Calculated properties

r²SCAN+D3(BJ) run on ReSeTe (P6_3mc) finished: density of states within about 0.2 eV of the Fermi level = 0.856 states/eV per atom
HSE06 run on IrTi3 (Fm-3m) (remark: not the ground state) finished: density of states within about 0.2 eV of the Fermi level = 0.207 states/eV per atom, spin polarisation near the Fermi level = -48.61 %, shear modulus (Hill average) = 96.90 GPa, Young's modulus (Hill average) = 246.8 GPa, largest spin moment on one atom = 1.588 μB, energy relative to the Pm-3n structure = -100.4 meV/atom
r2SCAN run on Rh (Cmcm) finished: density of states within about 0.2 eV of the Fermi level = 1.629 states/eV per atom, energy relative to the fcc structure = 105.2 meV/atom
optB88-vdW run on In3Se4 (R-3m) finished: density of states within about 0.2 eV of the Fermi level = 0.164 states/eV per atom
rev-vdW-DF2 run on Ti3SiC4 (P-6m2) finished: density of states within about 0.2 eV of the Fermi level = 0.194 states/eV per atom
MS2 run on PdPtFe6 (Fm-3m), [001] axis strained uniaxially by +1% finished: density of states within about 0.2 eV of the Fermi level = 0.996 states/eV per atom, spin polarisation near the Fermi level = -70.35 %, largest spin moment on one atom = 2.879 μB, energy relative to the unstrained cell = -0.744 meV/atom, uniaxial stress, positive in tension = -1.397 GPa
MVS run on RuIr4Si5 (Cmmm), on the lattice of RuCo4Si5 finished: density of states within about 0.2 eV of the Fermi level = 0.502 states/eV per atom
HSE06 run on GaAu3Ca2 (R-3m) finished: density of states within about 0.2 eV of the Fermi level = 0.399 states/eV per atom
r²SCAN-L run on MoAs2 (Cmc21) finished: density of states within about 0.2 eV of the Fermi level = 0.199 states/eV per atom
PBEsol run on VAg3 (I4/mmm) (remark: not the ground state) finished: density of states within about 0.2 eV of the Fermi level = 1.206 states/eV per atom, mean Fermi velocity = 2.011 10⁵ m/s, spin polarisation near the Fermi level = 55.95 %, shear modulus (Hill average) = 41.56 GPa, Young's modulus (Hill average) = 111.3 GPa, elastic constant C11 = 144.8 GPa
r2SCAN run on CuAg3Co3Rh (P-4m2) finished: density of states within about 0.2 eV of the Fermi level = 0.767 states/eV per atom, spin polarisation near the Fermi level = -66.22 %, largest spin moment on one atom = 2.065 μB
r²SCAN-L run on CuPt5P (P4/mmm), biaxial ε_∥ = -1.5%, (001) plane finished: density of states within about 0.2 eV of the Fermi level = 0.689 states/eV per atom